{"compound": "cesium auride", "space_group": "P6₃/mmc", "method": "r²SCAN+rVV10", "width of the hyperbolic range of photon energy [eV]": 0.00, "chroma C*": 6, "lightness L*": 56, "redness a*": 6, "yellowness b*": 1, "least plasma energy over polarisations [eV]": 1.53}
{"compound": "Po₂O₃(CO₃)", "space_group": "Cmc2₁", "method": "r²SCAN, of the electrons alone, at long wavelengths", "birefringence": 0.079, "refractive index": 2.160}
{"compound": "Heusler Cu2TiIn", "space_group": "Fm-3m", "method": "r²SCAN+rVV10", "magnetic moment [μB/atom]": 0.00}
{"compound": "CaCd₂As₂", "space_group": "P3̄m1", "method": "DFT-HSE06", "theoretical least direct gap [eV]": 0.95, "density [g/cm³]": 5.66, "observed": "density 5.74 g/cm³ (CaAl2Si2 type, X-ray density, X-ray diffraction)"}